Computed values

β-Si3N4(0001) with 6.0 Si-H and 6.0 NH per nm², recoil ejection of NH from the surface, recoil group: whole NH, direction: outward normal, N-Si bonds to surface: 2, depth of group's N below highest atom: 1.22 Å, cell: 1.50 nm², temperature: 0 K / PBEsol on r²SCAN geometries (remark: not checked against measurements) / frozen-geometry removal energy E_rem of neutral NH: 7.65 eV